compound & case & theory & remark & shift on doping of the fourth-lowest level into which the valence band edge splits (minority spin) [eV] & spectral weight of the fourth-lowest level into which the valence band edge splits (minority spin) [%] \\
\hline
3C-SiC (F-43m) with Be on 3.12% of the Si sites (1.5×10²¹ cm⁻³) & periodic array of neutral dopants, at the undoped r2SCAN lattice, site symmetry 3m, no spin-orbit coupling & HSE06 on r²SCAN geometries & not checked against measurements; another form is close in energy, and other methods may prefer it; its carriers are neither clearly free nor bound; the valence band edge is ill-defined & 1.546 & 8 \\